Formula  Symmetry  Method  Result
CaLa2Pd4Ga2  C2/m  r²SCAN  unscreened plasma energy of the conduction electrons 3.52 eV; lowest bare plasma energy over all polarisations 2.63 eV; lowest plasmon frequency 11.11 eV; plasmonic quality factor −ε_1/ε_2 at 633 nm 0.41; α_s (opaque sample) 40 %; visible light transmittance of a 10 nm film 37 %
FeRh4Pt  P4/mmm  r²SCAN  zz component of the Fe electric-field-gradient tensor in its principal axis system -2.60 ×10²¹ V/m²; asymmetry parameter of the electric field gradient at Fe 0.00
SrAg3Mn4O12  Im-3  HSE  size of the largest magnetic moment inside any manganese atomic sphere 3.31 μB; size of the largest magnetic moment inside any silver atomic sphere 0.14 μB
In2GaBi2  Ibam  r2SCAN+rVV10  bandwidth of hyperbolic dispersion 0.00 eV; mean imaginary dielectric constant ε₂ due to interband transitions at wavelengths of 800 to 2500 nm 91
YSc  Pmma  r²SCAN  wavelength of the reflectance dip 730 nm; reflectivity at the bottom of the spectral dip 50 %
Ca6Ag5Au  Cmmm  r²SCAN  average net Bader charge per Ca atom 1.34 e; average net Bader charge per Ag atom -1.28 e; average net Bader charge per Au atom -1.68 e
AcGa(PO4)2  P-3  r²SCAN  shortest P–O distance 1.53 Å; shortest Ga–O distance 1.95 Å; shortest Ac–O distance 2.77 Å
Sc2HfSe4  C2/m  r²SCAN  partial DOS of Sc 3d states at E_F per eV and Sc atom 0.43; partial DOS of Hf 5d states at E_F per eV and Hf atom 0.32; partial DOS of Se 4p states at E_F per eV and Se atom 0.030
C6H7N3OS  P-1  r2SCAN+rVV10  energy separation ΔE to the next valence band 0.06 eV
Fe2HfGe  Fm-3m  r²SCAN  formation energy -0.14 eV per atom
Tl4S3  P2_1/c  HSE  calculated smallest direct gap 1.37 eV; calculated E_g (with SOC) 1.28 eV; calculated minimum vertical band gap in the presence of SOC 1.29 eV
LaYbSe3  Cmcm  r2SCAN+rVV10  product of resistivity and electron mean free path along the least favourable axis 385 ×10⁻¹⁶ Ω m²
La5BiTe4  I4/mmm  r2SCAN+rVV10  Re(ε) at 633 nm 2.9; imaginary permittivity ε″ at 633 nm 5.1
ZnSnTeO6  P-31c  r²SCAN  energy separation ΔE to the next valence band 0.00 eV
Ir3Bi2S2  C2/m  r²SCAN  perceptual lightness L* 73; a* coordinate in CIELAB color space -1; yellowness (b*) -1; C* 2
FeRh4ZnGa2  P4/mmm  r²SCAN  average net Bader charge per Fe atom 0.77 e; average net Bader charge per Rh atom -0.62 e; average net Bader charge per Zn atom 0.51 e; average net Bader charge per Ga atom 0.60 e